DFT results

[r2SCAN meta-GGA] gallium aluminum arsenide GaAl2As3 [Pmn2_1, #31], (100) slab, 6.0 Å thick: theoretical lowest direct bandgap = 0.956 eV